According to HISS, substitutional boron on the nitrogen site in Ti3Zn3N in No. 227 (1 out of 4) has a density of states within about 0.4 eV of the Fermi level of 0.500 states/eV per atom. At the DFT (PBEsol) level, substitutional molybdenum on the tin site in NiAs-type SnCu in No. 194 (1 out of 16) shows a substitution energy of 3.09 eV. At the r2SCAN meta-GGA level, a thin film exposing the (10-11) face of Pt2PdIn4 (~7 Å thick, indexed on the ordered crystal's axes) (remark: doubtful) shows a density of states within about 0.2 eV of the Fermi level of 0.379 states/eV per atom. At the MACE-MPA-0 (machine-learned potential) level, Bi substituting for As (3-fold site) in Ca3Cu2Mn2As4 in P-3m1 (1 in 12) shows a substitution energy of 1.35 eV.